{"compound": "Hf2TaAg", "space_group": "P4/mmm", "method": "r2SCAN meta-GGA", "400–700 nm absorption cross section per volume of a sphere in water in the small-particle limit [μm²/μm³]": 17, "700–1350 nm absorption cross section per volume of a sphere in water in the small-particle limit [μm²/μm³]": 4.2}
{"compound": "Ca3Ir4In7", "space_group": "C2/m", "method": "r2SCAN meta-GGA", "400–700 nm absorption cross section per volume of a sphere in water in the small-particle limit [μm²/μm³]": 21, "700–1350 nm absorption cross section per volume of a sphere in water in the small-particle limit [μm²/μm³]": 5.0}